Calculations on bis(ethylcyclopentadienyl)ruthenium adsorbed on a full inhibitor layer of butyltrihydroxysilane (bound by Si(nBu)(OH)3 + H* → SiC4H11O2* + H2O; 2.8 per nm²), less one molecule per cell, on amorphous SiO2 surface bearing 4.1 OH groups per nm² (lateral cell area: 1.45 nm²) with transition-state theory on optB88-vdW//r2SCAN+rVV10 (remark: not checked against measurements; one patch of a glass that a learned potential made; the slab has a lower form; with estimated vibrations) yield an Arrhenius desorption activation energy of the intact molecule at 250 °C of 1.27 eV, a log10 of the rate constant for non-dissociative desorption in s⁻¹ at 150 °C of 3.1, a log10 of the rate constant for non-dissociative desorption in s⁻¹ at 250 °C of 6.0 and a log10 of the rate constant for non-dissociative desorption in s⁻¹ at 350 °C of 8.0.